According to DFT (PBE), rhombohedral CsGeBr3 (R3m) has a lowest optical-branch frequency at the BZ center (negative for an imaginary mode) of 18.55 cm^-1.
According to DFT-LDA, WC-type NbN (P-6m2) (+1.5% biaxial strain in the (0001) plane) has a density of states N(E) averaged over approximately E_F ± 0.2 eV of 0.136 states/eV per atom, an E_strain of 11.76 meV per atom and an average of the two in-plane principal stresses (tension taken as positive) of 11.34 GPa.
At the HSE06@PBE level, a two-dimensional structure of ordered InSe0.5S0.5 (remark: doubtful) shows an IP of 6.77 eV.
At the r2SCAN meta-GGA level, Ta3Si (P4_2/n) (-1.6% uniaxial strain along [001]) shows an average volume per atom of 16.7 Å³ per atom.
At the rev-vdW-DF2 level, MnCl2 (C2/m) (+0.75% shear strain between [100] and [010]) shows a largest atomic spin magnetic moment of 4.401 Bohr magnetons, an E_strain of 0.075 meV per atom and a shear stress τ of 0.143 GPa.
According to DFT (PBE), ordered Sn0.25Ge0.75Te (R-3m) has an average volume per atom of 29.0 Å³ per atom.
At the GFN1-xTB (tight binding) level, ordered AlP0.5As0.5 (R3m) (+0.5% uniaxial strain along [0001]) shows an E_strain of 0.187 meV per atom and a σ_uniaxial (tensile > 0) of 0.571 GPa.
At the DFT (PBEsol) level, CsCl-type CsBr shows an enthalpy of formation of -1.90 eV per atom. In the lab, it shows a formation enthalpy of -406 kJ/mol, or -2.1 eV/atom (CsCl type).